Simulation summary

| Compound | Space group | System | Theory | Remark | Result |
|---|---|---|---|---|---|
| adsorbed SnCl₄ on a fluorinated monoclinic HfO₂ (1̄11) surface carrying 18.3 F atoms per nm² | - | molecularly adsorbed at 0.76 per nm² | r²SCAN+rVV10 | the surface is metastable, as it has a lower form | shortest nonbonded distance from adsorbate Cl to surface Hf 3.69 Å; largest change in Sn-Cl bond length on adsorption 0.022 Å |
| gaseous TaO2Br | - | name: bromodioxotantalum | ωB97M-V without VV10//ωB97X-D3(BJ) | not checked against measurements | mean static electronic polarizability 9.35 Å³ |
| gaseous InH3(NCMe) | - | name: (acetonitrile)trihydridoindium | ωB97M-V without VV10//ωB97X-D3(BJ) | not checked against measurements | mean static electronic polarizability 10.9 Å³ |
| dissociative electron ionisation of an isolated MoHCl₃ molecule into MoHCl₂⁺, atomic chlorine and 2 outgoing electrons | - | - | B2GP-PLYP-D3(BJ)//ωB97X-D3(BJ) | not checked against measurements | thermochemical threshold energy at 0 K 12.63 eV |
| amorphous SiO₂ film surface with an areal OH density of 4.1/nm² | - | reaction C6H15OSi* + H* → C6H16OSi at a full inhibitor layer of (tert-butyl)(dimethylamino)dimethylsilane (bound by SiMe2(tBu)(NMe2) + H* → SiC6H15* + C2H7N; 2.1 per nm²), 1.45 nm² supercell | r²SCAN+rVV10 | this method missed its lab check on layers' densities and losses; one patch of a glass that a learned potential made; the products lie above the transition state; the slab has a lower form | activation barrier 1.37 eV |
| Ir(111)-(2×2)-O (θ = 1/4, fcc sites) | - | B atom (in B2H4; bonded to 2 H and B, and to O and Ir of the surface) of reacted B2H6 (split into B2H4 (on Ir and O) and 2 × H (on Ir)), coverage 0.98 × 10¹⁴ cm⁻² | PBEsol ΔSCF on r²SCAN+rVV10 geometries | not checked against measurements; other products may be lower | core-level B 1s binding-energy shift (relative to B bonded to 4 H and B in gaseous B2H6, after adding the adsorbate-free surface's work function) -1.15 eV |
| Ti(N(CH3)2)2(CH3)Cl adsorbed on Al-terminated γ-TiAl(110) | - | - | rev-vdW-DF2 | - | shortest bond from adsorbate Ti to surface Al 2.76 Å; shortest bond from adsorbate Ti to surface Ti 2.78 Å; shortest bond from adsorbate C to surface Al 2.20 Å; shortest bond from adsorbate N to surface Al 1.97 Å; shortest bond from adsorbate Cl to surface Al 2.42 Å; Ti-C bond length within the adsorbate 2.30 Å |
| BaTiO₃ (barium titanium oxide) | P4mm, tetragonal | tetragonal perovskite structure, in shear on (010) along [001], other stresses relaxed | r2SCAN | in r2SCAN the structure is unstable, or nearly so, even before it's strained | strain normal to the plane (at 1.4% shear strain) 2.2 %; strain normal to the plane (at 1.92% shear strain) 2.3 %; strain normal to the plane (at 2.4% shear strain) 2.4 %; strain normal to the plane (at 3.5% shear strain) 2.6 %; strain normal to the plane (at 7% shear strain) 4.0 %; strain normal to the plane (at 10.5% shear strain) 6.5 % |